First-principles data

Within r2SCAN+D4, Ba4As2HBr in R-3m (-1.5% biaxial strain in the (0001) plane) is found to have a volume per atom of 35.0 Å³ per atom.

Within r2SCAN+rVV10, MoCuAl in Fmmm is found to have a volume per atom of 14.0 Å³ per atom.

HfO2 in P42/nmc (+2% uniaxial strain along [110], other dimensions held) was studied in DD-r2SCANH+SOC, where its computed band gap equals 7.04 eV. When unstrained HfO2 (amorphous) is measured, the band gap is 5.7 eV (electron energy loss spectroscopy).

YGaP2 in P-4m2 was studied in DFT (LDA), where its computed band gap equals 0.00 eV.

Within PET-MAD-S 1.6 (machine-learned potential), Cu2GeTe3 in Imm2 (+2% biaxial strain in the (010) plane) (remark: without LO-TO splitting) is found to have a highest-frequency Γ mode without LO–TO splitting of 212 1/cm.

W2V3 in Fmmm was studied in DFT-PBEsol, where its Debye temperature (elastic) equals 373.1 K.

Ca3Zn2Ga in P4/mmm was studied in PET-OMAD-S (machine-learned potential), where its elastic tensor component C44 equals 35.10 GPa, its Voigt-Reuss-Hill Poisson ratio ν_VRH equals 0.239, its longitudinal wave speed c_L in a polycrystal equals 4.288 km/s, its polycrystalline shear wave velocity equals 2.512 km/s and its Debye temperature (elastic) equals 289.2 K.

Na3Ag2F4Br in Cm was studied in DFT-r2SCAN, where its heat of formation equals -1.97 eV per atom.

Within DFT-r2SCAN, Mg2BeS3 in Cc is found to have a heat of formation of -1.48 eV per atom.

Ag8Ga in I4/mmm was studied in DFT (LDA), where its mean density of states in a window of roughly ±0.2 eV centred on E_F equals 0.283 states/eV per atom.

Ba2Ga in I4/mcm was studied in DFT (LDA), where its volume per atom equals 39.3 Å³ per atom.

SrMgIrGa in R3m was studied in DFT (LDA), where its mean density of states in a window of roughly ±0.2 eV centred on E_F equals 0.573 states/eV per atom.

Hg2Zn in P-3m1 was studied in DFT-r2SCAN (remark: doubtful: it relaxed to a cell whose proportions differ from the given one's by over 8%), where its lowest q = 0 optical phonon frequency ν_opt (minus sign if imaginary) equals 45.09 1/cm.

HfTiMoCo in P4mm was studied in PBEsol+DMFT, where its largest long-lived d-shell local moment in the paramagnetic state equals 0.299 μ_B, its max. instantaneous d moment equals 1.758 μ_B and its mass enhancement m*/m equals 1.321.

Within DD-PBE0, Ag3SnF7 in Cm (at 4 GPa) is found to have a computed lowest direct bandgap of 3.956 eV.

Hf2Sb in I4/mmm was studied in DFT-HSE06, where its mean density of states in a window of roughly ±0.2 eV centred on E_F equals 0.686 states/eV per atom and its mean Fermi velocity ⟨v_F⟩ equals 3.363 10⁵ m/s.